DFT results

Q: What does PBEsol give for ordered Zr0.5Ti0.5Si0.5Ge0.5 (space group Pmmm)?
A: The enthalpy of formation is -0.59 eV/atom.